With PBE0-D3(BJ), we obtain for the gas-phase reaction PF3 + H2O → PF2(OH) + HF a size of the imaginary frequency along the reaction coordinate at the transition state of 430 1/cm, an O···H separation in the TS structure for the bond undergoing scission of 1.042 Å, a P···F separation in the TS structure for the bond undergoing scission of 1.948 Å, a RTS(F-H) for bond formation of 1.403 Å and a RTS(P-O) for bond formation of 1.848 Å.
With DFT-LDA, we obtain for Sc-substituted rutile TiO2 (8-f.u. supercell, 2 Sc_Ti, 1 oxygen vacancy) (lowest arrangement found, (110) film at -2% biaxial strain, space group Imm2, the ideal rutile cell's axes a ≤ b, single domain at 0 K and fixed strain) (remark: the same calculation in r2SCAN+rVV10 missed its lab check; for one orientation of the dopants; undoped rutile TiO2 comes out much too soft) a directionally averaged static relative permittivity εr of 27.5, an out-of-plane static dielectric constant of 17.8, a static k-value in the a direction of 25.6, a static permittivity εb of 25.6 and a c-axis static dielectric constant of 31.4.
With r2SCAN meta-GGA, we obtain for an O atom (bonded to 3 Ga; to 2 Ga and 1 Zn without the defect; 1.46 Å from the defect) at an O vacancy (charge +2; the missing O was bonded to 3 Ga; nearest metals Ga at 1.7 Å, Ga at 2.1 Å, Ga at 2.7 Å, Ga at 2.7 Å and In at 3.3 Å) in amorphous InGaZnO4 (cooled at 3 K/ps) (remark: not checked against measurements; a learned potential made the glass; includes a lasting rearrangement of the glass; without the cell's charged background, about 0.2 eV higher per unit of positive charge; with the core hole its sign may differ) an initial-state oxygen 1s core-electron binding energy minus its mean value in the film without defects of 0.55 eV and an O 1s binding energy shift without final-state effects, relative to the same atom in the absence of the defect of 0.32 eV.
Calculations on the gas-phase conversion of InF3 to InF2I via protonolysis by HI with release of HF with ωB97X-D3(BJ) yield a molar reaction entropy ΔrS at T = 298 K and p = 1 bar of 2.6 J/(mol K) and a ΔZPE of reaction of 7.3 kJ/mol.
With HSE06 ΔSCF on r2SCAN geometries, we obtain for an O atom (neighbours Zn at 2.01 Å (which has 4 O), In at 2.08 Å (5 O), In at 2.09 Å (5 O); 2.56 Å from the defect) at an O vacancy holding one H (charge +1; as H on metal; the missing O was bonded to 1 In and 2 Ga; nearest metals Ga at 1.8 Å, In at 2.0 Å, Ga at 2.7 Å, Zn at 3.2 Å and In at 3.3 Å) in amorphous phase of In-Ga-Zn-O with 2:1:1 cation stoichiometry (remark: not checked against measurements; a learned potential made the glass; without the cell's charged background, about 0.2 eV higher per unit of positive charge) an O 1s core-level binding energy shift relative to the O average in the defect-free film of -0.02 eV.
With LC-ωPBE-D3(BJ)/SMD//B3LYP-D4 with no outer waters, we obtain for the aqueous equilibrium [Ta(O2)(OH)3(H2O)2] + H2O2 ⇌ [Ta(O2)2(OH)(H2O)3] + H2O (ligand, in any protonation state: peroxide) (remark: not checked against measurements, and ωB97M-V/SMD's mean absolute error on binding constants is 8.1 log units) a log10 equilibrium constant (25 °C) of -1.1.
Calculations on the gas-phase dissociation PhNMe2⁺ → C8H10N (SMILES [CH2]N(C)c1ccccc1) + H⁺ (parent molecule: N,N-dimethylaniline) with ωB97M-V//ωB97X-D3(BJ) (remark: not checked against measurements) yield a ΔE_diss(0 K) of 10.14 eV.
With PBEsol on r2SCAN geometries, we obtain for iron on a lattice site (FeMo) in Mo in Im-3m, No. 229 (remark: not checked against measurements) an E_sol(Fe) vs. bulk Fe of 0.64 eV.
With r2SCAN-D4//ωB97X-D3(BJ), we obtain for gaseous WCl5 (name: tungsten pentachloride) (remark: not checked against measurements) a vertical ionization energy of 8.40 eV, an adiabatic IE of 8.33 eV, a vertical electron affinity EA_v of 2.87 eV, an AEA of 3.12 eV and an anion VDE of 3.30 eV.
With binary-encounter-Bethe (BEB) theory on Hartree-Fock orbitals with an ωB97M-V threshold, we obtain for gaseous SiH3(OH) (name: silanol) (remark: not checked against measurements) an electron-impact ionisation rate coefficient for Maxwellian electrons at kT = 2 eV of 7.6e-17 m³/s, an electron-impact ionisation rate coefficient for Maxwellian electrons at kT = 3 eV of 8e-16 m³/s, an electron-impact ionisation rate coefficient for Maxwellian electrons at kT = 5 eV of 6.3e-15 m³/s and an electron-impact ionisation rate coefficient for Maxwellian electrons at kT = 10 eV of 3.7e-14 m³/s.
Calculations on the etch step *Hf + *OH + HF(g) + H2O(g) → *Hf-F + H2O(g) + H2O(g) (HF turning OH into H2O, with H2O as the proton's relay) on amorphous HfO2 with an OH coverage of 6.7 nm⁻² (1.19 nm² cell) with transition-state theory on RPBE//r2SCAN+rVV10 (remark: not checked against measurements; one patch of a glass that a learned potential made; the barrier may be largely the molecule's release from another site; the products lie above the transition state) yield a log10 of the rate constant (s⁻¹) from the adsorbed state at 25 °C of 6.7, a log10 of the rate constant (s⁻¹) from the adsorbed state at 250 °C of 9.2 and a log10 of the rate constant (s⁻¹) from the adsorbed state at 600 °C of 10.5.
Calculations on the oxygen–vacancy complex (ON–VSi) in sinoite (Si2N2O) (charge 0, spin 1/2, about C1 symmetry, nucleus: O with 2 Si at 1.62 to 1.64 Å, 3.56 Å from the atom with the most spin) with HSE06 hybrid DFT yield a spin-up minus spin-down p occupation in the atom's PAW sphere of 0.012 electrons.
Calculations on H loss from SiHCl2* to give SiCl2* and H* on Si-terminated C49-TiSi2(021) (a axis shortest, b axis longest) with RPBE//rev-vdW-DF2 (remark: not checked against measurements) yield a reaction energy for separately adsorbed reactants and products of -0.25 eV.
Calculations on w-GaN:Yb with Yb at 4.17% of cation sites (stress-free, one quasi-random Ga46Yb2N48 cell) with HSE06 hybrid DFT (remark: not checked against measurements) yield a piezoelectrically stiffened longitudinal sound velocity along the c axis of 7.74 km s⁻¹.
Calculations on an O atom (bonded to 2 In and 1 Zn; 3.74 Å from the defect) at interstitial H (charge +1; as a hydroxyl; nearest metals Ga at 2.5 Å, Zn at 2.6 Å, In at 2.8 Å, In at 2.8 Å and In at 3.0 Å) in amorphous phase of In-Ga-Zn-O with 2:2:1 cation stoichiometry with HSE06 on r2SCAN geometries (remark: such values missed their lab check; a learned potential made the glass) yield an oxygen-17 quadrupolar coupling C_Q of 6.02 MHz.
With CCSD(T)//ωB97X-D3(BJ), we obtain for the gas-phase dissociation BH3(OMe2) → BH2(OMe2) + H (remark: not checked against measurements) a D_0 of 4.35 eV.